{"compound": "magnesium zinc oxide (Mg4ZnO5)", "space_group": "Cmc2_1, No. 36", "method": "HSE", "HSE06 minimum same-k energy spacing from the lowest conduction band to the next near the conduction band minimum (up to 5 eV) [eV]": 1.05}
{"compound": "In17PaMo2TcO36", "space_group": "P1, No. 1", "system": "carriers: electrons", "method": "HSE", "remark": "without spin-orbit coupling", "HSE06 minimum same-k energy spacing from the lowest conduction band to the next near the conduction band minimum (up to 5 eV) [eV]": 0.04}
{"compound": "CaFeMoSb2(PO4)6", "space_group": "R3", "system": "carriers: both", "method": "HSE", "remark": "without spin-orbit coupling", "HSE06 minimum same-k energy spacing from the lowest conduction band to the next near the conduction band minimum (up to 5 eV) [eV]": 0.01, "minimum effective mass of holes over all directions at the HSE06 level [m₀]": 23.69, "m_h* in the heaviest direction (HSE06) [m₀]": 39.17, "assured DOS mass m_d* for holes from HSE06 [m₀]": 8.75, "valence band complexity factor N_v*K* from HSE06": 0.3, "assured hole complexity factor calculated with the HSE06 hybrid functional": 0.3}
{"compound": "calcium neodymium aluminum oxide (CaNd2Al2O7)", "space_group": "I4/mmm, No. 139", "method": "HSE", "remark": "without spin-orbit coupling", "HSE06 minimum same-k energy spacing from the lowest conduction band to the next near the conduction band minimum (up to 5 eV) [eV]": 1.57}
{"compound": "neodymium silver oxide (NdAgO2)", "space_group": "R-3m, No. 166", "method": "HSE", "remark": "without spin-orbit coupling", "HSE06 minimum same-k energy spacing from the lowest conduction band to the next near the conduction band minimum (up to 5 eV) [eV]": 2.69}
{"compound": "BaSr2(AsO4)2", "space_group": "R-3m, No. 166", "method": "HSE", "HSE06 minimum same-k energy spacing from the lowest conduction band to the next near the conduction band minimum (up to 5 eV) [eV]": 1.27}
{"compound": "ZnGa4SnSi3O15", "space_group": "P21/m", "system": "carriers: electrons", "method": "HSE", "HSE06 minimum same-k energy spacing from the lowest conduction band to the next near the conduction band minimum (up to 5 eV) [eV]": 1.25}
{"compound": "SrGeO2(OH)2", "space_group": "Fdd2, No. 43", "method": "HSE", "HSE06 minimum same-k energy spacing from the lowest conduction band to the next near the conduction band minimum (up to 5 eV) [eV]": 2.70}
{"compound": "rosiaite-type lead metaantimonate", "method": "HSE", "HSE06 minimum same-k energy spacing from the lowest conduction band to the next near the conduction band minimum (up to 5 eV) [eV]": 2.03}
{"compound": "zinc silicate-III", "space_group": "Pnma, No. 62", "method": "HSE", "HSE06 minimum same-k energy spacing from the lowest conduction band to the next near the conduction band minimum (up to 5 eV) [eV]": 1.68}
{"compound": "lutetium yttrium oxide (Lu3YO6)", "space_group": "Ia-3, No. 206", "system": "carriers: electrons", "method": "HSE", "HSE06 minimum same-k energy spacing from the lowest conduction band to the next near the conduction band minimum (up to 5 eV) [eV]": 0.83}
{"compound": "Ga2Al5IrO12", "space_group": "R3", "method": "HSE", "HSE06 minimum same-k energy spacing from the lowest conduction band to the next near the conduction band minimum (up to 5 eV) [eV]": 0.79}
{"compound": "scheelite-type yttrium arsenate", "method": "HSE", "HSE06 minimum same-k energy spacing from the lowest conduction band to the next near the conduction band minimum (up to 5 eV) [eV]": 1.35}
{"compound": "Ga2Ge2O7", "space_group": "P2/m, No. 10", "method": "HSE", "HSE06 minimum same-k energy spacing from the lowest conduction band to the next near the conduction band minimum (up to 5 eV) [eV]": 1.06}
{"compound": "holmium oxychloride (HoOCl)", "space_group": "P4/nmm, No. 129", "method": "HSE", "remark": "without spin-orbit coupling", "HSE06 minimum same-k energy spacing from the lowest conduction band to the next near the conduction band minimum (up to 5 eV) [eV]": 0.15}
{"compound": "calcium neodymium gallium oxide (CaNdGa3O7)", "space_group": "P2_1, No. 4", "method": "HSE", "remark": "without spin-orbit coupling", "HSE06 minimum same-k energy spacing from the lowest conduction band to the next near the conduction band minimum (up to 5 eV) [eV]": 1.46}
{"compound": "bismuth titanate (Bi4Ti3O12)", "space_group": "Cc, No. 9", "method": "HSE", "HSE06 minimum same-k energy spacing from the lowest conduction band to the next near the conduction band minimum (up to 5 eV) [eV]": 0.19}
{"compound": "delafossite AgScO2", "space_group": "R-3m, No. 166", "method": "HSE", "HSE06 minimum same-k energy spacing from the lowest conduction band to the next near the conduction band minimum (up to 5 eV) [eV]": 2.40}
{"compound": "aeschynite-type calcium metatantalate", "system": "carriers: electrons", "method": "HSE", "HSE06 minimum same-k energy spacing from the lowest conduction band to the next near the conduction band minimum (up to 5 eV) [eV]": 0.10}
{"compound": "BaMg2CdGa2Ge2O10F2", "space_group": "C2, No. 5", "system": "carriers: electrons", "method": "HSE", "HSE06 minimum same-k energy spacing from the lowest conduction band to the next near the conduction band minimum (up to 5 eV) [eV]": 1.51}
{"compound": "strontium hexagallate (SrGa12O19)", "space_group": "P6_3mc, No. 186", "method": "HSE", "HSE06 minimum same-k energy spacing from the lowest conduction band to the next near the conduction band minimum (up to 5 eV) [eV]": 0.27}
{"compound": "strontium orthogermanate (Sr2GeO4)", "space_group": "I4/mmm, No. 139", "system": "carriers: electrons", "method": "HSE", "HSE06 minimum same-k energy spacing from the lowest conduction band to the next near the conduction band minimum (up to 5 eV) [eV]": 2.19}
{"compound": "ZnSO4", "space_group": "Pna21", "method": "HSE", "HSE06 minimum same-k energy spacing from the lowest conduction band to the next near the conduction band minimum (up to 5 eV) [eV]": 1.90}
{"compound": "KAcS2", "space_group": "R-3m", "system": "carriers: electrons", "method": "HSE", "HSE06 minimum same-k energy spacing from the lowest conduction band to the next near the conduction band minimum (up to 5 eV) [eV]": 2.07}
{"compound": "barium tantalum selenide (BaTa2Se4)", "space_group": "Pbcm, No. 57", "system": "carriers: electrons", "method": "HSE", "HSE06 minimum same-k energy spacing from the lowest conduction band to the next near the conduction band minimum (up to 5 eV) [eV]": 0.00}
{"compound": "Ga2TaSbO8", "space_group": "P2/c, No. 13", "system": "carriers: electrons", "method": "HSE", "HSE06 minimum same-k energy spacing from the lowest conduction band to the next near the conduction band minimum (up to 5 eV) [eV]": 0.60}
{"compound": "Tl2GeO3", "space_group": "P-1, No. 2", "system": "carriers: electrons", "method": "HSE", "HSE06 minimum same-k energy spacing from the lowest conduction band to the next near the conduction band minimum (up to 5 eV) [eV]": 0.53}
{"compound": "orthorhombic barium disilicate", "system": "carriers: electrons", "method": "HSE", "HSE06 minimum same-k energy spacing from the lowest conduction band to the next near the conduction band minimum (up to 5 eV) [eV]": 0.79}
{"compound": "magnesium cadmium beryllium sulfide (MgCdBe2S4)", "space_group": "Pc, No. 7", "system": "carriers: electrons", "method": "HSE", "HSE06 minimum same-k energy spacing from the lowest conduction band to the next near the conduction band minimum (up to 5 eV) [eV]": 0.62}
{"compound": "Sr2(AsO4)Cl", "space_group": "Pbcm, No. 57", "system": "carriers: electrons", "method": "HSE", "HSE06 minimum same-k energy spacing from the lowest conduction band to the next near the conduction band minimum (up to 5 eV) [eV]": 1.08}
{"compound": "celestine (strontium sulfate)", "space_group": "Pnma, No. 62", "system": "carriers: electrons", "method": "HSE", "HSE06 minimum same-k energy spacing from the lowest conduction band to the next near the conduction band minimum (up to 5 eV) [eV]": 0.98}
{"compound": "Be2GeSi7O18", "space_group": "P1, No. 1", "system": "carriers: electrons", "method": "HSE", "HSE06 minimum same-k energy spacing from the lowest conduction band to the next near the conduction band minimum (up to 5 eV) [eV]": 0.96}